First-principles data

hydrogenation of the surface acac ligand to Hacac* by N2H4*, leaving NH2NH*, on Ni(111), Hacac: acetylacetone (enol), acac: acetylacetonate; r2SCAN+rVV10//rev-vdW-DF2 (remark: not checked against measurements); reaction energy (each species adsorbed separately): 0.07 eV